Crystal & System & Functional & Result \\
\hline
intermediate of the proton-transfer (protolysis) reaction Mo(CH₂CHCH₂)₄ + HI → Mo(CH₂CHCH₂)₃I + CH₃CHCH₂ in the gas phase & singlet, whose only reacting bonds are the old Mo-C and the new H-C & ωB97X-D3(BJ) & r(Mo–C) of the scissile bond 2.32 angstrom; Mayer bond order of the reaction's scissile Mo–C bond 1.29; r(H–I) of the scissile bond 2.84 angstrom; Mayer bond order of the reaction's scissile H–I bond 0.13; distance between the Mo and I atoms that become bonded in the reaction 4.66 angstrom; Mo–I Mayer BO (bond made in the reaction) 0.04 \\
transition state of the gas-phase ligand exchange MoCp2Cl2 + AlH3 → MoHCpCl2 + AlH2Cp & singlet path, step 2 of 2 & ωB97X-D3(BJ) & r(Mo–C) of the scissile bond 2.78 angstrom; Mayer bond order of the reaction's scissile Mo–C bond 0.51; r(Al–H) of the scissile bond 1.74 angstrom; Mayer bond order of the reaction's scissile Al–H bond 0.44; distance between the Mo and H atoms that become bonded in the reaction 1.76 angstrom; Mo–H Mayer BO (bond made in the reaction) 0.51 \\